Crystal	System	Theory	Remark	Result
bare β-Si3N4(0001)	etch step PF3(g) → F (on 1 Si) + PF2 (on 1 N and 1 Si) (PF3 breaking its P-F bond), 1.50 nm² cell	HSE06-D3(BJ)//r²SCAN+rVV10	the saddle covers only a later part of the step; the surface is metastable, as it has a lower form	calculated electronic gap of the thin slab model at the TS geometry, counting surface states 3.04 eV
Ge(111):H (1 H per top Ge)	etch step (*Ge)GeBr3 + Br2(g) → *GeBr + GeBr4(g) (Br2 breaking the last Ge-Ge back bond), 1.25 nm² surface cell	r²SCAN+rVV10	its k-points omit Γ, so the gap may be too wide	calculated band gap of the thin slab before the reaction step, including surface states 1.49 eV; calculated thin-slab band gap including surface states after the reaction step and removal of any gaseous product 1.49 eV
amorphous SiO2 with 4.1 × 10¹⁴ F atoms/cm²	etch step (*O)SiF3 + HF(g) + H2O(g) → *OH + H2O(g) + SiF4(g) (HF breaking the last Si-O back bond, with H2O as the proton's relay; once the site has reacted with 1 HF), Si site with initial Si-F bond lengths of 1.56, 1.57 and 1.57 Å and Si-O of 1.61 Å, cleavage of the 1.61 Å bond, 1.45 nm² surface cell	HSE06-D3(BJ)//r²SCAN+rVV10	one edge is a state of the slab's back; one patch of a glass that a learned potential made; one site of one small amorphous model; the surface is metastable, as it has a lower form	calculated band gap of the thin slab before the reaction step, including surface states 7.62 eV; slab HOMO energy vs. vacuum before the reaction step -9.85 eV; E_LUMO − E_vac of the slab before reaction -2.23 eV; calculated thin-slab band gap including surface states after the reaction step and removal of any gaseous product 7.54 eV; top of the slab's occupied states relative to vacuum at the end of the step, with any evolved gas removed -9.29 eV; lowest unoccupied energy level of the slab relative to vacuum after the reaction step and removal of any gaseous product -1.75 eV
(2×1) Si(100) with one chlorine atom chemisorbed on each atom of the surface dimers	etch step (*Si)2(*SiCl)CCl → the surface without it + CCl2(g) (CCl2 leaving, with its neighbour's Cl; C in place of the reacting Si atom), 1.18 nm² surface cell	HSE06-D3(BJ)//r²SCAN+rVV10	for the first to leave a perfect terrace; its k-points omit Γ, so the gap may be too wide; other bonds change too	calculated thin-slab band gap including surface states after the reaction step and removal of any gaseous product 1.13 eV; top of the slab's occupied states relative to vacuum at the end of the step, with any evolved gas removed -6.27 eV; lowest unoccupied energy level of the slab relative to vacuum after the reaction step and removal of any gaseous product -5.14 eV